Simulation summary

Compound & Space group & Case & Theory & Result \\
\hline
tetragonal ScHfPt$_6$ & P4/mmm & neutral $\mathrm{H_{i}}$, 32-atom cell, from the pure elements & PET-OMat-S (machine-learned potential) & defect formation energy 0.40 eV \\
monoclinic Zn$_6$S$_5$Te (100) & C2 & 11.6 Å film & HISS & ionization potential 6.58 eV \\